Simulation summary

transition-state theory on rev-vdW-DF2//r²SCAN+rVV10 (no better than guessing on published processes) predicts that the initial uptake of tricarbonyl(trimethylenemethane)ruthenium after the inhibitor 3-hexyne (100 Pa; a layer with a one-molecule gap in each cell wherever it stays) on bare Ru(0001) vs. a-Al2O3 (7.2 OH/nm²) (precursor at 10 Pa) (remark: this method missed its lab check on sticking probabilities; first steps on ideal surfaces, not a film's selectivity; one patch of a glass that a learned potential made; the limits are for a further step that takes 1 s or no time; the slab has a lower form; this approach missed its lab check on selectivity; uptake on Ru(0001) is rough) has a lower limit of log10 of the uptake rate on Ru(0001) over that on Al2O3 (150 °C) of -5.8, a lower limit of log10 of the uptake rate on Ru(0001) over that on Al2O3 (250 °C) of -4.6, a lower limit of log10 of the uptake rate on Ru(0001) over that on Al2O3 (350 °C) of -3.8, a upper limit of log10 of the uptake rate on Ru(0001) over that on Al2O3 (150 °C) of -2.0, a upper limit of log10 of the uptake rate on Ru(0001) over that on Al2O3 (250 °C) of -1.5 and a upper limit of log10 of the uptake rate on Ru(0001) over that on Al2O3 (350 °C) of -0.3.